DFT results

GeBiSbS$_4$, 2D form by MS2 → electron affinity 4.88 eV
MoSSe (No. 187), -2.4% uniaxial deformation along [1-100], cell otherwise fixed by CHGNet 0.3.0+D3(BJ) (machine-learned potential) → lowest optical phonon at the zone centre (negative if imaginary) 18.02 cm⁻¹
In3BP4 (P-43m), at 2 GPa by GLLB-SC → hole mass (harmonic mean over directions) 0.493 m_e
Sc$_5$In$_2$N$_7$ (No. 71), -0.8% uniaxial deformation along [100] by PET-OMAD-S (machine-learned potential) → volume 11.5 Å³/atom